Computed values

| Formula | Functional | Remark | Activation energy from the adsorbed reactant [eV] |
|---|---|---|---|
| the reaction MoHBr3* → MoBr3* + H* on Mo(110) | RPBE//rev-vdW-DF2 | the path may rise further; only an estimate, as no saddle converged; a reactant or product has no intact minimum; further bonds break past the saddle | 0.03 |